Simulation summary

HSE06 run on Cd₄Hg₂SeSTe₄ (No. 21), under biaxial strain of +1% in the (001) plane finished: calculated band-gap energy = 0.70 eV
HSE06 run on Na₃AuS₂ (No. 155), same cell size and shape as Ag₃AuS₂ (remark: doubtful: a control may not isolate what it is meant to, or may not be quite as described) finished: calculated smallest direct gap = 3.715 eV, harmonic average of the effective mass of holes over crystal directions = 1.420 m_e
r²SCAN run on ScPtCu₂ (No. 123) finished: calculated band-gap energy = 0.00 eV
SCAN run on SnGe₁₂Si₃ (No. 6) finished: calculated band-gap energy = 0.16 eV
HSE06 run on ScInO₃ (No. 10) finished: a-axis length = 5.208 angstrom, b-axis lattice constant = 3.487 angstrom, cell length c = 11.00 angstrom, ρ_calc = 3.456 g/cm³, mean distance to the closest neighbouring atom = 1.959 angstrom, angle between the a and c axes of the conventional cell = 90.25 degrees
PET-OMat-S (machine-learned potential) run on TlInSn₂Bi₂ (No. 8) finished: polycrystalline shear modulus in the Voigt-Reuss-Hill approximation = 9.03 GPa, isotropic Young's modulus in the Voigt–Reuss–Hill (VRH) scheme = 25.08 GPa, highest Gamma-point phonon wavenumber of the calculated cell = 91.33 cm^-1, energy relative to the Pm ordering = 0.745 meV per atom, Poisson's ratio (Hill) = 0.389, polycrystalline longitudinal elastic wave velocity vl = 2.366 km/s
PBEsol run on Sr3In2O5Te (P4/mmm) finished: formation enthalpy = -2.06 eV atom⁻¹
LAK run on Pt₂Si₃ (No. 194), 4 GPa finished: calculated band-gap energy = 0.00 eV
r²SCAN run on In₅AlP₅Sb (No. 25), ε_[100] = -2%, uniaxial finished: calculated band-gap energy = 0.51 eV
r²SCAN run on Na₂TlPS₄ (No. 121) finished: calculated smallest direct gap = 3.173 eV
HSE06+D3 run on C₄H₈N₂O₃ (No. 4), 2 GPa finished: longest O bond length in the first coordination shell = 1.260 angstrom, volume change = -7.030 %
GW (G0W0@PBEsol) run on Ag₂HgSiS₄ (No. 31), under biaxial strain of -4.5% in the (001) plane finished: calculated band-gap energy = 1.28 eV